r2SCAN predicts that a N3≡Si• dangling bond near the Si3N4/Al0.25Ga0.75N polar-face interfaces (1.0 Å into the amorphous Si3N4 from interface 2, the N face, (000-1), of Al0.25Ga0.75N against Si3N4, total charge +1, reaction: Si-H + H on an anion → bare Si + H2) (remark: one path at one site in one model; the end is hardly a minimum; not checked against measurements) has an energy of the final state with respect to the bare neutral dangling bond, a free H2 molecule and a hole at the Al0.25Ga0.75N valence band maximum of -2.10 eV.